Crystal & Symmetry & Theory & Result \\
\hline
URu2Si2 & I4/mmm & r2SCAN0 & magnetic moment per atom 0.54 μB per atom \\
cubic perovskite rubidium cobalt fluoride & - & optB88-vdW & cell volume per atom 14.1 A^3/atom \\